Simulation summary

1. monoclinic Ti3O3N2 (Cm, #8), Cl_O center, 2a (0.91, 0, 0.56): r²SCAN with HSE06 band edges (+/0) CTL above the VBM 2.96 eV, (+/0) CTL below the CBM 0.01 eV
2. trigonal BaAg2S2 (P-3m1, #164), La_Ba center: DD-RSH-CAM (+/0) CTL above the VBM 2.40 eV, (+/0) CTL below the CBM 0.01 eV
3. monoclinic SrMgP3O2N5 (P2_1/c, #14), Mn_Mg center: r²SCAN with HSE06 band edges (0/−) CTL above the VBM 5.00 eV, (0/−) CTL below the CBM 0.62 eV, (−/3−) CTL above the VBM 5.41 eV, (−/3−) CTL below the CBM 0.21 eV
4. 2H-silver aluminate, V_Al center: r²SCAN with HSE06 band edges (remark: further charges may be stable) (2−/3−) CTL above the VBM 1.53 eV, (2−/3−) CTL below the CBM 1.32 eV
5. α-Al2O3 (R-3c), Li on Al's site: HSE06 (0/−) CTL above the VBM 1.19 eV, (0/−) CTL below the CBM 6.91 eV, (−/2−) CTL above the VBM 1.46 eV, (−/2−) CTL below the CBM 6.64 eV
6. orthorhombic CaMgB14 (Imma, #74), Si_B center, 8h position, fractional coordinates 0, 0.14, 0.38: r²SCAN with HSE06 band edges (+/0) CTL above the VBM 1.74 eV, (+/0) CTL below the CBM 0.03 eV
7. tetragonal BaSr2AlO4F (I4/mcm, #140), N_O center: r²SCAN with HSE06 band edges (0/−) CTL above the VBM 2.65 eV, (0/−) CTL below the CBM 3.46 eV
8. tetragonal hafnium silicate (HfSiO4) (I4_1/amd, #141), Ti_Hf-N_O complex: HSE06 (remark: N_O–Ti_Hf(+4) may not be converged; the host may rearrange around N_O–Ti_Hf(+4)) (4+/3+) CTL above the VBM 0.86 eV, (4+/3+) CTL below the CBM 6.38 eV
9. Hf3ZrS8 (R-3m), S vacancy, site 18h at 0.17 0.83 0.09: DD-RSH-CAM (remark: further charges may be stable) (2+/+) CTL above the VBM 1.86 eV, (2+/+) CTL below the CBM 0.09 eV, (+/0) CTL above the VBM 1.92 eV, (+/0) CTL below the CBM 0.02 eV
10. CuNbS3 (Pnma), Cu vacancy: HSE06 (+/−) CTL above the VBM 0.14 eV, (+/−) CTL below the CBM 0.87 eV
11. rhombohedral GST124 (GeSb2Te4) (R3m, #160), V_Sb center, 3a (0, 0, 0.24): r²SCAN+rVV10 with HSE06 band edges (remark: Its formation energy is below zero at every Fermi level, so either the crystal takes up this defect in bulk, or a competing phase that would limit it isn't listed) (0/−) CTL above the VBM 0.00 eV, (0/−) CTL below the CBM 0.40 eV, (−/2−) CTL above the VBM 0.00 eV, (−/2−) CTL below the CBM 0.40 eV, (2−/3−) CTL above the VBM 0.01 eV, (2−/3−) CTL below the CBM 0.39 eV
12. cubic Au3NbTe4 (P-43m, #215), Sb_Te center: r²SCAN+rVV10 with HSE06 band edges (0/−) CTL above the VBM 0.13 eV, (0/−) CTL below the CBM 1.45 eV
13. AlN (P42/mnm), N on Al's site: DD-RSH-CAM (3−/4−) CTL above the VBM 5.01 eV, (3−/4−) CTL below the CBM 1.12 eV
14. monoclinic Ba2GeTe2Se2 (P2_1/m, #11), V_Ba center, Wyckoff position 2e at (0.23, 0.25, 0.56): HSE06 (remark: further charges may be stable) (0/2−) CTL above the VBM 0.46 eV, (0/2−) CTL below the CBM 1.09 eV
15. sillimanite (Al2SiO5) (Pnma, #62), Mg_Al center, 4a (0, 0, 0): DD-RSH-CAM (remark: further charges may be stable) (0/−) CTL above the VBM 3.01 eV, (0/−) CTL below the CBM 6.54 eV
16. Ga3AlN4 (Pm), C on N's site, site 1a at 0.88 0 0.67: r²SCAN with HSE06 band edges (+/0) CTL above the VBM 0.66 eV, (+/0) CTL below the CBM 3.06 eV, (0/−) CTL above the VBM 1.24 eV, (0/−) CTL below the CBM 2.47 eV